Simulation summary

A (110)-oriented surface of Sc2Au3Ag (P4mm) (film thickness 12.4 Å) was studied in r2SCAN, where its surface energy σ equals 1.2 J/m².

Pb_Al in Cs2LiAlCl6 (Fm-3m) (substituted fraction x = 1/4) was studied in mBEEF (remark: doubtful: it includes the strain energy of another functional's geometry), where its ΔE_sub equals 3.0 eV.

A two-dimensional structure of WMo3Se4Te4 (Cm) (3 monolayers) was studied in HSE06+D3, where its average nearest-neighbor distance equals 2.576 Å, its thickness between the outermost atoms equals 17.07 Å and its average interlayer spacing equals 6.802 Å.

A thin film exposing the (11-20) face of ordered Ba0.8Ca0.2Te (around 10 Å thick, {110} surface in the parent cubic setting) was studied in HISS, where its VBM depth below vacuum equals 4.7 eV.

Within HSE06+D3, a two-dimensional structure of MgAl2Se4 (R-3m) (2 monolayers) is found to have an EA of 3.3 eV.

Ca_Y in Y2Rh3Ge (R-3m) (substituted fraction x = 1/8) was studied in PBEsol, where its near-Fermi-level density of states (DOS, window half-width ≈ 0.4 eV) equals 0.542 states/eV per atom.

Mg3Al13 (Amm2) was studied in r2SCAN, where its cell parameter a equals 8.133 Å, its cell parameter along the b axis equals 8.175 Å and its lattice constant c equals 8.169 Å.

Within HSE06, Br_Se (next to 3 Cr and 1 Mn) in AgCr4MnSe8 (I-4m2) (substituted fraction x = 1/16) is found to have a total magnetic moment per cell of 33 μB and a largest local spin magnetic moment μ_spin of 4.460 μB.

ScZr2Bi (Cmcm) was studied in PET-OMat-S (machine-learned potential), where its atomic volume equals 25 Å³ per atom.

A (10-10)-oriented surface of WCo5 (P-62m) (film thickness 7.5 Å) was studied in PBEsol, where its average nearest-neighbor distance equals 2.409 Å, its film thickness (nucleus to nucleus) equals 6.222 Å and its separation of the closest pair of atoms equals 2.364 Å.

Within r2SCAN, Sc2HfP2 (P4/mbm) is found to have a calculated electronic band gap of 0.0 eV.

La2C2N4ClF (Pm) was studied in PET-MAD-S 1.6 (machine-learned potential) (remark: doubtful: the cell and its end members may not have kept one structure), where its energy of mixing ΔE_mix (reference states: LaCN2F and LaCN2Cl, both in space group P21/m) equals 38.17 meV per atom.

Y_Ag in L12 Pt3Ag (25% Y substitution) was studied in HSE06, where its near-Fermi-level density of states (DOS, window half-width ≈ 0.4 eV) equals 0.661 states/eV per atom.

Within r2SCAN, a thin film exposing the (110) face of Ba3Ga2 (~12 Å thick, outermost Ba replaced by Ca) is found to have a near-Fermi-level density of states (DOS, window half-width ≈ 0.2 eV) of 0.754 states/eV per atom.

Within SG4, YZn2Ge2 (Cmcm) (remark: doubtful: it includes the strain energy of another functional's geometry) is found to have an enthalpy of formation of -0.4 eV/atom.

Fe8Ir (C2/m) was studied in PBEsol, where its near-Fermi-level density of states (DOS, window half-width ≈ 0.4 eV) equals 0.914 states/eV per atom, its electron spin polarization in an energy window around EF equals 21.71 % and its largest local spin magnetic moment μ_spin equals 2.371 μB.

Within HSE06, a (101)-oriented surface of Cr2Co (I4/mmm) (film thickness 9.4 Å) (remark: doubtful: it includes the strain energy of another functional's geometry) is found to have a surface energy σ of 3.6 J/m².

CsScS2 (R3m) was studied in r²SCAN+rVV10+SOC, where its atomic volume equals 26 Å³ per atom.

BaSrTiSnO6 (F-43m) was studied in SevenNet-l3i5 (machine-learned potential) (remark: doubtful: the cell and its end members may not have kept one structure), where its energy of mixing ΔE_mix (reference states: Ba2TiSnO6 and Sr2TiSnO6, both in space group Fm-3m) equals 5.081 meV per atom.

Within PBEsol, Fe5NiAl6 (Cmmm) is found to have a calculated electronic band gap of 0.0 eV.

A (100)-oriented surface of Ca2AsH (P4/nmm) (film thickness 6.5 Å) was studied in SCAN+rVV10, where its EA equals 1.7 eV.

Within r2SCAN, a (10-10)-oriented surface of In2Sn7 (P-31m) (film thickness 4.9 Å) is found to have a calculated electronic band gap of 0.0 eV.

Within PBEsol, Mg3La3Ir2Au (P-62m) is found to have a bulk elastic modulus of 81 GPa.

Within PBEsol, Ba3InS4Cl (I4/mcm) is found to have a calculated largest energy gap near the Fermi level of 2.706 eV and a calculated occupied-unoccupied gap of 2.706 eV.

Within PBEsol, a (101)-oriented surface of La4YSn3 (I4/mcm) (film thickness 8.3 Å) is found to have a WF of 3.2 eV.

Within PBEsol, Ru substituting for Fe in MnFe2Ni2 (R-3m) (1 in 14) is found to have a near-Fermi-level density of states (DOS, window half-width ≈ 0.4 eV) of 1.410 states/eV per atom, an electron spin polarization in an energy window around EF of -0.43 % and a largest local spin magnetic moment μ_spin of 2.400 μB.

Within PBE0-1/3, S substituting for O (6-fold site) in Fr3MnO4 (Imm2) (1 in 16) is found to have a calculated largest energy gap near the Fermi level of 4.465 eV, a calculated occupied-unoccupied gap of 4.465 eV, a total magnetic moment per cell of 8 μB and a largest local spin magnetic moment μ_spin of 1.750 μB.

The (11-20) surface of Cr2GaN (R3m) (4.2 Å film) was studied in PBEsol, where its magnetic moment per atom equals 0.5 Bohr magnetons per atom.

NiO2 (P63mc) was studied in PBEsol+DMFT, where its largest persistent d-electron local moment in the paramagnet equals 0.024 μB and its largest instantaneous d-shell moment m_inst equals 1.190 μB.

FeCuO (P4/nmm) was studied in optB86b-vdW (remark: not the ground state), where its near-Fermi-level density of states (DOS, window half-width ≈ 0.2 eV) equals 0.744 states/eV per atom, its electron spin polarization in an energy window around EF equals -56.18 % and its largest local spin magnetic moment μ_spin equals 3.174 μB.

A (010)-oriented surface of CsAsH (C2/m) (film thickness 11.3 Å) was studied in HSE06, where its calculated smallest valence-to-conduction band gap at the same k-point equals 0.898 eV.

FePtNi2 (I-4m2) was studied in r2SCAN, where its enthalpy of formation equals -0.2 eV/atom.